Relaxed structures from a DFT study of Hf on Si's site at the Lomer edge dislocation in Si (Fd-3m)

They can include metastable forms and reference structures, such as a clean host or a free molecule. Learned potentials proposed many of the starting structures, and made any amorphous part.

The defect in the dipole's cell (HfSi559, charge -2), relaxed in r2SCAN:
560
Lattice="19.118 -19.3038 -1.9265 19.1181 19.3038 1.9234 0 0 15.3992" pbc="T T T"
Si 19.205 -17.246 0.001
Si 21.221 -15.867 0
Si 17.405 -15.826 0.007
Si 15.893 -11.682 -0.001
Si 19.632 -11.737 0
Si 23.47 -11.739 -0.001
Si 12.124 -11.558 0
Si 25.448 -10.376 0.001
Si 14.048 -10.295 -0.001
Si 17.783 -10.321 -0.001
Si 21.556 -10.346 -0.001
Si 8.277 -6.473 0
Si 12.119 -6.472 -0.001
Si 15.831 -6.308 0
Si 19.532 -6.197 0
Si 23.392 -6.172 0
Si 27.312 -6.087 0.017
Si 31.296 -6.079 0.012
Si 10.198 -5.239 -0.001
Si 6.494 -5.024 0
Si 13.902 -5.022 -0.001
Si 17.583 -4.813 -0.001
Si 21.392 -4.805 -0.002
Si 25.276 -4.736 -0.006
Si 33.342 -4.736 -0.007
Si 9.011 -1.245 -0.001
Si 11.393 -1.242 0
Si 5.42 -0.765 0
Si 14.981 -0.762 -0.001
Si 1.553 -0.706 0.001
Si 18.838 -0.708 0
Si 22.691 -0.67 -0.001
Si 35.923 -0.659 -0.001
Si 26.556 -0.503 0.01
Si 32.049 -0.488 0.013
Si 29.297 -4.707 0.053
Si 18.849 -18.593 1.923
Si 17.587 -14.476 1.93
Si 21.398 -14.497 1.925
Si 19.538 -13.102 1.927
Si 23.399 -13.139 1.925
Si 15.822 -12.996 1.924
Si 10.194 -9.012 1.924
Si 14.051 -9.009 1.924
Si 17.784 -8.985 1.925
Si 21.553 -8.957 1.924
Si 25.436 -8.954 1.934
Si 29.31 -8.931 1.924
Si 8.262 -7.748 1.925
Si 12.127 -7.747 1.924
Si 15.895 -7.622 1.925
Si 19.629 -7.565 1.924
Si 23.47 -7.574 1.925
Si 27.358 -7.517 1.937
Si 10.2 -3.992 1.924
Si 6.588 -3.721 1.924
Si 13.814 -3.719 1.924
Si 17.395 -3.458 1.924
Si 21.212 -3.435 1.923
Si 25.148 -3.342 1.92
Si 33.464 -3.34 1.919
Si 29.298 -3.097 1.892
Si 8.511 -2.478 1.924
Si 11.89 -2.477 1.924
Si 4.991 -2.099 1.925
Si 15.412 -2.096 1.923
Si 19.204 -2.052 1.924
Si 23.053 -2.022 1.92
Si 35.572 -2.017 1.92
Si 27.031 -1.885 1.905
Si 31.582 -1.88 1.903
Si 7.947 1.895 1.925
Si 12.451 1.896 1.925
Si 3.945 2.022 1.926
Si 16.44 2.025 1.925
Si 20.285 2.057 1.925
Si 24.057 2.122 1.939
Si 34.544 2.124 1.939
Si 27.615 2.471 1.917
Si 30.989 2.474 1.918
Si 10.201 3.111 1.925
Si 6.051 3.341 1.925
Si 14.344 3.347 1.925
Si 18.28 3.44 1.925
Si 22.084 3.477 1.932
Si 25.687 3.714 1.922
Si 32.916 3.718 1.922
Si 29.301 3.99 1.922
Si 8.259 7.48 1.925
Si 12.129 7.479 1.925
Si 16.031 7.566 1.925
Si 19.866 7.568 1.924
Si 23.607 7.621 1.923
Si 27.376 7.746 1.923
Si 10.195 8.924 1.926
Si 14.057 8.929 1.926
Si 17.946 8.96 1.924
Si 21.717 8.983 1.923
Si 25.451 9.008 1.923
Si 29.309 9.01 1.923
Si 23.684 12.993 1.923
Si 16.11 13.137 1.925
Si 19.979 13.107 1.925
Si 18.117 14.497 1.923
Si 21.932 14.487 1.923
Si 19.198 -17.25 3.848
Si 21.216 -15.87 3.847
Si 17.39 -15.84 3.848
Si 15.891 -11.682 3.849
Si 19.634 -11.734 3.849
Si 12.123 -11.557 3.849
Si 10.19 -10.293 3.849
Si 14.047 -10.294 3.849
Si 17.782 -10.321 3.849
Si 21.557 -10.345 3.85
Si 8.276 -6.472 3.849
Si 12.12 -6.471 3.849
Si 15.833 -6.307 3.849
Si 19.537 -6.196 3.848
Si 23.398 -6.169 3.847
Si 27.345 -6.036 3.84
Si 31.268 -6.033 3.841
Si 10.197 -5.238 3.849
Si 6.492 -5.023 3.849
Si 13.904 -5.021 3.849
Si 17.587 -4.814 3.848
Si 21.4 -4.803 3.848
Si 25.286 -4.736 3.845
Si 33.331 -4.737 3.845
Si 29.306 -4.557 3.836
Si 9.011 -1.245 3.849
Si 11.393 -1.242 3.849
Si 5.415 -0.766 3.85
Si 14.986 -0.763 3.848
Si 1.542 -0.709 3.85
Si 18.848 -0.711 3.849
Si 22.71 -0.675 3.848
Si 35.902 -0.665 3.847
Si 26.643 -0.55 3.842
Si 31.958 -0.542 3.842
Si 7.551 0.543 3.849
Si 12.852 0.547 3.849
Si 3.607 0.667 3.85
Si 16.791 0.676 3.848
Si 20.654 0.715 3.848
Si 24.507 0.773 3.848
Si 34.097 0.771 3.847
Si 28.107 1.237 3.845
Si 30.493 1.242 3.846
Si 10.196 4.573 3.85
Si 14.214 4.743 3.85
Si 18.1 4.809 3.85
Si 25.601 5.018 3.847
Si 33.01 5.021 3.847
Si 29.305 5.236 3.848
Si 23.671 6.306 3.848
Si 27.383 6.47 3.849
Si 31.227 6.47 3.848
Si 21.722 10.319 3.849
Si 25.455 10.293 3.848
Si 17.949 10.351 3.849
Si 16.034 11.735 3.85
Si 19.877 11.74 3.849
Si 23.612 11.68 3.848
Si 22.121 15.844 3.849
Si 18.294 15.87 3.848
Si 20.312 17.252 3.848
Si 23.469 -11.74 3.853
Si 25.446 -10.377 3.856
Si 6.175 4.739 3.85
Si 21.904 4.827 3.854
Si 8.237 6.034 3.851
Si 12.158 6.036 3.85
Si 16.106 6.168 3.851
Si 19.958 6.205 3.851
Si 14.063 10.354 3.858
Si 12.148 11.795 3.86
Si 18.849 -18.593 5.773
Si 17.586 -14.477 5.767
Si 21.395 -14.5 5.772
Si 19.536 -13.103 5.77
Si 23.395 -13.146 5.772
Si 15.821 -12.996 5.773
Si 10.194 -9.012 5.774
Si 14.052 -9.009 5.774
Si 17.786 -8.983 5.774
Si 21.557 -8.954 5.773
Si 25.45 -8.931 5.773
Si 29.308 -8.922 5.772
Si 8.261 -7.748 5.774
Si 12.127 -7.747 5.774
Si 15.896 -7.622 5.774
Si 19.632 -7.563 5.773
Si 23.474 -7.569 5.773
Si 27.38 -7.477 5.773
Si 10.2 -3.992 5.774
Si 6.587 -3.721 5.774
Si 13.815 -3.718 5.774
Si 17.398 -3.458 5.773
Si 21.216 -3.435 5.773
Si 25.156 -3.343 5.773
Si 33.455 -3.34 5.772
Si 29.298 -3.103 5.773
Si 8.511 -2.478 5.774
Si 11.89 -2.478 5.774
Si 4.989 -2.099 5.775
Si 15.414 -2.096 5.773
Si 19.208 -2.053 5.773
Si 23.059 -2.024 5.773
Si 35.565 -2.019 5.772
Si 27.047 -1.892 5.773
Si 31.561 -1.89 5.772
Si 7.946 1.894 5.774
Si 12.453 1.895 5.774
Si 3.941 2.021 5.775
Si 16.444 2.024 5.773
Si 20.292 2.053 5.773
Si 24.08 2.102 5.773
Si 34.519 2.102 5.771
Si 27.612 2.472 5.772
Si 30.991 2.474 5.773
Si 10.201 3.11 5.774
Si 6.049 3.34 5.774
Si 14.346 3.345 5.774
Si 18.286 3.437 5.773
Si 22.098 3.465 5.773
Si 25.688 3.716 5.773
Si 32.914 3.719 5.772
Si 29.301 3.988 5.772
Si 8.26 7.482 5.776
Si 12.128 7.48 5.776
Si 16.032 7.565 5.778
Si 19.864 7.571 5.773
Si 23.608 7.62 5.773
Si 27.376 7.746 5.773
Si 10.196 8.928 5.776
Si 14.058 8.927 5.781
Si 17.944 8.962 5.774
Si 21.718 8.982 5.773
Si 25.451 9.009 5.773
Si 23.681 12.994 5.773
Si 16.105 13.14 5.773
Si 19.974 13.109 5.773
Si 18.109 14.498 5.773
Si 21.928 14.487 5.773
Si 19.204 -17.247 7.697
Si 21.22 -15.869 7.697
Si 17.404 -15.827 7.69
Si 15.892 -11.682 7.698
Si 19.631 -11.738 7.697
Si 23.469 -11.741 7.693
Si 12.123 -11.558 7.698
Si 25.445 -10.378 7.689
Si 14.048 -10.295 7.698
Si 17.782 -10.321 7.698
Si 21.555 -10.347 7.696
Si 8.276 -6.472 7.699
Si 12.12 -6.471 7.699
Si 15.833 -6.308 7.698
Si 19.537 -6.196 7.698
Si 23.398 -6.169 7.699
Si 27.345 -6.037 7.705
Si 31.268 -6.034 7.704
Si 10.197 -5.239 7.699
Si 6.492 -5.023 7.699
Si 13.904 -5.021 7.698
Si 17.587 -4.814 7.698
Si 21.399 -4.803 7.699
Si 25.286 -4.736 7.701
Si 33.331 -4.737 7.699
Si 29.306 -4.557 7.711
Si 9.01 -1.245 7.698
Si 11.393 -1.242 7.699
Si 5.415 -0.766 7.699
Si 14.986 -0.763 7.698
Si 1.542 -0.709 7.699
Si 18.848 -0.711 7.698
Si 22.71 -0.676 7.699
Si 35.902 -0.666 7.697
Si 26.642 -0.55 7.704
Si 31.958 -0.542 7.702
Si 7.551 0.543 7.699
Si 12.852 0.547 7.698
Si 3.607 0.667 7.699
Si 16.791 0.676 7.697
Si 20.654 0.715 7.698
Si 24.507 0.773 7.697
Si 34.097 0.771 7.696
Si 28.107 1.237 7.699
Si 30.493 1.242 7.7
Si 10.196 4.572 7.698
Si 6.175 4.738 7.699
Si 14.214 4.742 7.698
Si 18.102 4.805 7.697
Si 21.904 4.827 7.692
Si 25.601 5.018 7.699
Si 33.009 5.021 7.698
Si 29.305 5.236 7.697
Si 8.238 6.033 7.698
Si 12.158 6.034 7.698
Si 16.11 6.163 7.698
Si 19.959 6.204 7.694
Si 23.671 6.305 7.697
Si 27.383 6.469 7.697
Si 31.226 6.47 7.696
Si 21.72 10.32 7.697
Si 25.455 10.294 7.698
Si 14.049 10.374 7.699
Si 17.946 10.352 7.699
Si 16.03 11.739 7.699
Si 19.874 11.741 7.698
Si 23.611 11.681 7.697
Si 12.125 11.828 7.699
Si 22.118 15.844 7.698
Si 18.289 15.869 7.698
Si 20.308 17.251 7.698
Si 18.862 -18.59 9.623
Si 17.586 -14.478 9.621
Si 21.398 -14.497 9.622
Si 19.537 -13.103 9.622
Si 23.399 -13.14 9.621
Si 15.823 -12.995 9.623
Si 10.194 -9.013 9.623
Si 14.051 -9.01 9.623
Si 17.784 -8.985 9.623
Si 21.552 -8.958 9.622
Si 25.435 -8.954 9.612
Si 29.309 -8.932 9.621
Si 8.262 -7.749 9.624
Si 12.127 -7.748 9.623
Si 15.895 -7.623 9.623
Si 19.629 -7.565 9.622
Si 23.469 -7.575 9.621
Si 27.357 -7.518 9.608
Si 10.2 -3.992 9.624
Si 6.588 -3.722 9.623
Si 13.814 -3.719 9.623
Si 17.395 -3.458 9.623
Si 21.212 -3.435 9.624
Si 25.148 -3.342 9.627
Si 33.463 -3.34 9.625
Si 8.511 -2.478 9.623
Si 11.89 -2.478 9.624
Si 4.991 -2.099 9.624
Si 15.412 -2.096 9.623
Si 19.204 -2.052 9.623
Si 23.053 -2.022 9.627
Si 35.571 -2.018 9.623
Si 27.03 -1.885 9.641
Si 31.581 -1.88 9.641
Si 7.947 1.894 9.623
Si 12.452 1.895 9.623
Si 3.945 2.022 9.623
Si 16.44 2.025 9.622
Si 20.286 2.056 9.622
Si 24.056 2.122 9.607
Si 34.543 2.123 9.605
Si 27.614 2.47 9.628
Si 30.988 2.475 9.628
Si 10.201 3.11 9.623
Si 6.051 3.34 9.623
Si 14.344 3.346 9.623
Si 18.282 3.438 9.622
Si 22.084 3.477 9.614
Si 25.687 3.714 9.623
Si 32.915 3.718 9.623
Si 29.3 3.99 9.623
Si 8.259 7.482 9.622
Si 12.128 7.48 9.621
Si 16.033 7.564 9.619
Si 19.867 7.567 9.621
Si 23.607 7.62 9.622
Si 27.376 7.745 9.622
Si 10.196 8.928 9.622
Si 14.059 8.927 9.616
Si 17.946 8.959 9.622
Si 21.718 8.982 9.621
Si 25.451 9.008 9.622
Si 29.309 9.01 9.622
Si 23.681 12.994 9.622
Si 16.105 13.14 9.624
Si 19.974 13.109 9.623
Si 18.109 14.498 9.624
Si 21.927 14.487 9.623
Si 29.298 -3.097 9.655
Si 19.206 -17.245 11.548
Si 21.222 -15.867 11.547
Si 17.402 -15.83 11.548
Si 15.893 -11.682 11.548
Si 19.632 -11.738 11.548
Si 23.47 -11.739 11.547
Si 12.124 -11.558 11.548
Si 25.447 -10.376 11.545
Si 14.048 -10.295 11.548
Si 17.783 -10.321 11.548
Si 21.556 -10.346 11.548
Si 8.277 -6.473 11.549
Si 12.119 -6.472 11.548
Si 15.831 -6.309 11.548
Si 19.532 -6.198 11.547
Si 23.392 -6.172 11.546
Si 27.312 -6.087 11.528
Si 31.296 -6.08 11.532
Si 10.198 -5.239 11.548
Si 6.494 -5.024 11.548
Si 13.902 -5.022 11.548
Si 17.583 -4.814 11.548
Si 21.392 -4.805 11.549
Si 29.297 -4.707 11.494
Si 9.011 -1.245 11.548
Si 11.393 -1.242 11.549
Si 5.42 -0.765 11.549
Si 14.982 -0.762 11.547
Si 1.553 -0.706 11.548
Si 18.838 -0.708 11.547
Si 22.691 -0.67 11.548
Si 35.922 -0.66 11.545
Si 26.555 -0.502 11.536
Si 32.048 -0.488 11.531
Si 7.554 0.544 11.549
Si 12.85 0.548 11.548
Si 3.614 0.669 11.549
Si 16.785 0.677 11.547
Si 20.643 0.718 11.547
Si 24.465 0.808 11.528
Si 34.142 0.808 11.527
Si 10.196 4.573 11.548
Si 6.175 4.739 11.548
Si 14.213 4.743 11.547
Si 18.1 4.808 11.546
Si 21.906 4.824 11.545
Si 25.599 5.019 11.547
Si 33.012 5.021 11.547
Si 29.305 5.238 11.547
Si 8.237 6.034 11.547
Si 12.158 6.036 11.547
Si 16.106 6.168 11.546
Si 19.96 6.203 11.546
Si 23.67 6.307 11.547
Si 27.382 6.47 11.547
Si 31.228 6.471 11.546
Si 17.95 10.349 11.547
Si 21.722 10.319 11.546
Si 25.455 10.292 11.547
Si 14.063 10.354 11.539
Si 16.034 11.734 11.547
Si 19.877 11.74 11.547
Si 23.612 11.68 11.547
Si 12.148 11.795 11.537
Si 22.121 15.844 11.548
Si 18.294 15.87 11.549
Si 20.312 17.252 11.548
Si 25.275 -4.736 11.552
Si 33.342 -4.737 11.551
Si 28.1 1.225 11.552
Si 30.499 1.232 11.552
Si 18.862 -18.589 13.474
Si 17.586 -14.478 13.475
Si 21.399 -14.497 13.473
Si 19.537 -13.103 13.474
Si 23.399 -13.14 13.473
Si 15.823 -12.995 13.474
Si 10.195 -9.013 13.474
Si 14.052 -9.01 13.473
Si 17.785 -8.984 13.473
Si 21.554 -8.957 13.473
Si 25.443 -8.947 13.472
Si 29.309 -8.936 13.472
Si 8.262 -7.748 13.474
Si 12.127 -7.748 13.473
Si 15.896 -7.622 13.473
Si 19.631 -7.564 13.473
Si 23.472 -7.573 13.473
Si 27.369 -7.508 13.472
Si 10.2 -3.993 13.473
Si 6.593 -3.723 13.474
Si 13.809 -3.72 13.473
Si 17.38 -3.459 13.473
Si 21.175 -3.438 13.473
Si 25.067 -3.336 13.473
Si 33.552 -3.334 13.471
Hf 29.311 -2.976 13.473
Si 8.513 -2.478 13.473
Si 11.887 -2.478 13.474
Si 5 -2.098 13.474
Si 15.403 -2.095 13.473
Si 19.182 -2.051 13.473
Si 23.003 -2.029 13.473
Si 35.626 -2.022 13.472
Si 26.856 -1.809 13.472
Si 31.774 -1.793 13.471
Si 7.948 1.895 13.473
Si 12.451 1.896 13.473
Si 3.946 2.023 13.474
Si 16.439 2.026 13.473
Si 20.285 2.058 13.473
Si 24.063 2.118 13.472
Si 34.539 2.12 13.472
Si 27.615 2.474 13.472
Si 30.989 2.477 13.473
Si 10.201 3.111 13.473
Si 6.051 3.341 13.473
Si 14.343 3.347 13.473
Si 18.28 3.441 13.472
Si 22.088 3.473 13.473
Si 25.687 3.715 13.472
Si 32.916 3.719 13.472
Si 29.301 3.993 13.472
Si 8.259 7.48 13.473
Si 12.129 7.479 13.473
Si 16.031 7.565 13.472
Si 19.866 7.567 13.472
Si 23.606 7.62 13.472
Si 27.375 7.745 13.472
Si 10.195 8.923 13.472
Si 14.057 8.929 13.472
Si 17.946 8.96 13.473
Si 21.717 8.983 13.472
Si 25.451 9.008 13.472
Si 29.309 9.01 13.472
Si 23.684 12.993 13.472
Si 16.111 13.137 13.472
Si 19.979 13.107 13.472
Si 18.117 14.497 13.473
Si 21.932 14.487 13.473
Si 7.554 0.545 15.399
Si 12.85 0.548 15.398
Si 3.614 0.669 15.4
Si 16.784 0.678 15.398
Si 20.642 0.719 15.398
Si 24.465 0.808 15.417
Si 34.142 0.808 15.417
Si 28.101 1.225 15.392
Si 30.5 1.232 15.393
Si 10.196 4.573 15.399
Si 6.175 4.739 15.399
Si 14.213 4.743 15.398
Si 18.1 4.809 15.398
Si 21.906 4.825 15.399
Si 25.599 5.019 15.397
Si 33.012 5.022 15.397
Si 29.305 5.238 15.397
Si 8.237 6.034 15.399
Si 12.158 6.036 15.398
Si 16.106 6.168 15.398
Si 19.96 6.203 15.398
Si 23.67 6.307 15.397
Si 27.382 6.47 15.398
Si 31.228 6.471 15.397
Si 21.721 10.32 15.397
Si 25.455 10.293 15.398
Si 14.057 10.361 15.398
Si 17.949 10.35 15.398
Si 16.033 11.735 15.398
Si 19.876 11.741 15.398
Si 23.611 11.681 15.397
Si 12.136 11.799 15.398
Si 22.136 15.843 15.398
Si 18.333 15.866 15.398
Si 20.335 17.253 15.398
